First-principles data

Crystal	Case	Method	Remark	Height of P relative to the top atomic plane of the clean surface [Å]	Shortest P–Mo distance [Å]	Shortest P–Si distance [Å]	AIM atomic charge q_P [e]
transition state for diffusion of P into the Si-terminated hexagonal MoSi2(10-11) surface	1.4 P atoms/nm², between its most stable site on the surface and that up to 2.15 Å deep	rev-vdW-DF2	the saddle leads to a state with a displaced host atom	-1.93	2.19	2.23	-1.05